AlInP2 [P3m1], -0.75% strain applied along the [0001] axis
functional: LDA
total energy per atom referenced to zero strain: 0.572 meV atom⁻¹
uniaxial stress (tension positive): -1.065 GPa

alpha-Ga2O3 [R-3c], +3% biaxial strain in the (10-10) plane
functional: PET-OMAD-S (machine-learned potential)
total energy per atom referenced to zero strain: 18.59 meV atom⁻¹
average in-plane stress (tensile positive): 9.834 GPa

Sn4GeTe5 [I4], applied [100]–[001] shear of +3.38%
functional: r²SCAN
total energy per atom referenced to zero strain: -1.905 meV atom⁻¹
shearing stress (τ): 0.042 GPa

hexagonal SnNi3, uniaxial [1-100] strain of +2.4%, laterally clamped
functional: MACE-MPA-0 (machine-learned potential)
total energy per atom referenced to zero strain: 5.430 meV atom⁻¹
uniaxial stress (tension positive): 5.411 GPa

AlB2-type niobium diboride [P6/mmm], +0.8% (10-10) biaxial strain
functional: PET-OMAD-S (machine-learned potential)
total energy per atom referenced to zero strain: 1.907 meV atom⁻¹
average in-plane stress (tensile positive): 4.133 GPa

Na2LiAg3C6 [R32], +0.75% uniaxial strain along [11-20]
functional: PET-MAD-S 1.6 (machine-learned potential)
total energy per atom referenced to zero strain: -0.005 meV atom⁻¹
uniaxial stress (tension positive): 0.055 GPa

SnSrK2Te4 [I-42m], +1.5% strain applied along the [100] axis
functional: SevenNet-0+D3(BJ) (machine-learned potential)
total energy per atom referenced to zero strain: 0.600 meV atom⁻¹
uniaxial stress (tension positive): 0.377 GPa

Mn3Rh [Pm-3m], +2.25% biaxial strain in the (001) plane, other dimensions held
functional: MACE-MPA-0 (machine-learned potential)
total energy per atom referenced to zero strain: 8.566 meV atom⁻¹
average in-plane stress (tensile positive): 4.511 GPa

PtSnHfSe6 [R3], -1.2% (0001) biaxial strain
functional: vdW-DF3-opt2
total energy per atom referenced to zero strain: 2.653 meV atom⁻¹
average in-plane stress (tensile positive): -1.283 GPa

SnHgCuNaSe4 [I-4], +2.4% (110) biaxial strain
functional: SevenNet-0 (machine-learned potential)
total energy per atom referenced to zero strain: 5.402 meV atom⁻¹
average in-plane stress (tensile positive): 1.299 GPa

AgCo2Zr2 [Immm], +0.75% (001) biaxial strain
functional: EAM (force field)
remark: doubtful: it relaxed to a cell whose proportions differ from the given one's by over 8%
total energy per atom referenced to zero strain: 0.886 meV atom⁻¹
average in-plane stress (tensile positive): 1.076 GPa

WC-type ZrS [P-6m2], -1% biaxial strain in the (10-10) plane
functional: PET-OMAD-S (machine-learned potential)
total energy per atom referenced to zero strain: 3.292 meV atom⁻¹
average in-plane stress (tensile positive): -3.032 GPa

BiSrBS4 [C2/m], -1.2% (100) biaxial strain
functional: MACE-MPA-0 (machine-learned potential)
total energy per atom referenced to zero strain: 1.458 meV atom⁻¹
average in-plane stress (tensile positive): -0.831 GPa

Al2In2Sc3N7 [R-3m], +1% (0001) biaxial strain
functional: r²SCAN
total energy per atom referenced to zero strain: 3.434 meV atom⁻¹
average in-plane stress (tensile positive): 4.981 GPa

Be4SO3 [Amm2], -1% (001) biaxial strain
functional: r2SCAN+D3(BJ)
total energy per atom referenced to zero strain: 1.950 meV atom⁻¹
average in-plane stress (tensile positive): -3.603 GPa

Ag2KSbSe4 [I-42m], +1% (100) biaxial strain, out-of-plane dimension fixed
functional: r2SCAN-L
total energy per atom referenced to zero strain: -4.458 meV atom⁻¹
average in-plane stress (tensile positive): 0.202 GPa